{"compound": "Ni4Mn3Ge4", "space_group": "Immm", "method": "r²SCAN", "Vzz at the Ni nucleus [×10²¹ V/m²]": 0.94, "EFG asymmetry (Ni)": 0.95, "absolute value of eQV_zz/h at the nickel nucleus [MHz]": 3.70, "highest zero-field quadrupole resonance frequency of the Ni nuclei [MHz]": 2.11}
{"compound": "K2PuPd3H12", "space_group": "R-3m", "method": "r²SCAN", "mean atoms-in-molecules (AIM) basin volume for K [Å3]": 20.8, "mean atoms-in-molecules (AIM) basin volume for Pu [Å3]": 19.6, "mean atoms-in-molecules (AIM) basin volume for Pd [Å3]": 19.2, "mean atoms-in-molecules (AIM) basin volume for H [Å3]": 7.4}
{"compound": "Bi3Y8SbTe4", "space_group": "R-3m", "method": "r²SCAN+rVV10", "centre of gravity of the occupied Sb 5s states with respect to the Fermi energy [eV]": -10.05, "5p-projected electron count per Sb site in the occupied bands": 3.9, "centre of gravity of the occupied Sb 5p states with respect to the Fermi energy [eV]": -3.13, "5s-projected electron count per Te site in the occupied bands": 1.6, "centre of gravity of the occupied Te 5s states with respect to the Fermi energy [eV]": -12.83, "5p-projected electron count per Te site in the occupied bands": 4.6}
{"compound": "1T-TaSe2", "method": "r²SCAN+rVV10", "λ_dip (reflectance) [nm]": 420, "reflectivity at the dip [%]": 20}
{"compound": "PuThRb2S4", "space_group": "P2/m", "method": "r²SCAN+rVV10", "magnetization M [μB per atom]": 0.00}
{"compound": "La4SiTeS2", "space_group": "P2/m", "method": "r²SCAN+rVV10", "real permittivity ε′ at 633 nm": 2.4, "imaginary dielectric function ε2(633 nm)": 6.0}
{"compound": "W2Cs3OCl10", "space_group": "I4/mmm", "method": "r²SCAN+U+rVV10", "5p-projected electron count per Cs site in the occupied bands": 6.0, "occupied Cs 5p band center relative to the valence band maximum [eV]": -6.93, "5d-projected electron count per W site in the occupied bands": 3.7, "occupied W 5d band center relative to the valence band maximum [eV]": -3.81, "2p-projected electron count per O site in the occupied bands": 4.7, "occupied O 2p band center relative to the valence band maximum [eV]": -5.41}
{"compound": "In2Au10Sr", "space_group": "Fmmm", "method": "r²SCAN", "theoretical Eg^SOC [eV]": 0.00}